First-principles data

r²SCANh gives tetragonal Al2GeS (space group No. 122) a calculated band gap of 1.92 eV.
r2SCAN predicts that trigonal Gd2HgO4 (space group No. 164) has a largest atomic moment of 6.84 μB, a magnetisation of 0.00 T and a lead of parallel spins over the best other order of -3 meV per magnetic atom.